HZO (HfZrO₄) in Pc, defect pair of a missing oxygen atom and tungsten on the hafnium site, polar orthorhombic phase, Hf and Zr in alternate (001) planes, charge +1, spin 1/2, on the O site with 2 Hf and 2 Zr at a mean 2.19 Å, about C1 symmetry, nucleus: Zr with 6 O at 2.06 to 2.23 Å, 3.41 Å from the atom with the most spin
functional: r2SCAN on HSE06 geometries
remark: not checked against measurements
e²qQ/h (⁹¹Zr): -50.3 MHz

monoclinic ZrO2 in P21/c, N on O's site next to Y on Zr's site, charge +3, spin 1/2, on the O site with 3 Zr at a mean 2.09 Å, about C1 symmetry, nucleus: Zr with 7 O at 2.02 to 2.31 Å and 1 N at 2.62 Å, 2.62 Å from the atom with the most spin
functional: PBEsol on HSE06 geometries
e²qQ/h (⁹¹Zr): 49.6 MHz
Voronoi atomic spin population ρ: 0.004 electrons